Q: What does HSE give for Ga6Al2PNAs6 [#38] (remark: doubtful: it includes the strain energy of another functional's geometry)?
A: The energy of mixing from Ga3AlPAs3 and Ga3AlNAs3 in the Pmm2 structure is -2.791 meV/atom.